Calculated properties

Crystal	Symmetry	System	observed	Method	Remark	Mean electron effective mass [electron masses]
MgCdZn₂O₄	P3m1, trigonal	+1.5% (0001) biaxial strain	-	PBE+D3(BJ)	-	0.17
BiSbS₃	C2, monoclinic	+3.6% (100) biaxial strain	-	PBE+D3(BJ)	doubtful: it relaxed to a cell whose proportions differ from the given one's by over 8%	0.44
In₅P₄As	Cm, monoclinic	-	-	WC	doubtful: the gap is so narrow that the bands may be inverted	0.02
GaAl₇N₈	P3m1, trigonal	-	-	DFT-PBE	-	0.32
Li5TaO5	C2/m	+1.6% uniaxial strain along [100]	-	rSCAN	doubtful	0.97
Hf₂ZrSSe₅	P3m1, trigonal	-	-	PBE+D3(BJ)	doubtful: the gap is so narrow that the bands may be inverted	0.48
8H-SiC	-	+1.5% (101̄0) biaxial strain	unstrained SiC (alpha, wurtzite, P63mc): electron mass = 0.6 m_e (300 K)	GFN1-xTB (tight binding)	-	0.55
orthorhombic MgSiN₂	-	-	-	MS2	-	0.34
W2SSe3	-	sheet	-	DFT-PBEsol	doubtful	0.45
Sr₂CaTi₂O₇	I4mm, tetragonal	-	-	PBE+U	-	0.69
Sn4Ge4Te9S3	P1	-	-	rVV10	doubtful: the gap is so narrow that the bands may be inverted	0.31
Sc₂O₃	Ia3̄, cubic	in the In₂O₃ lattice	-	DFT-PBE	-	1.35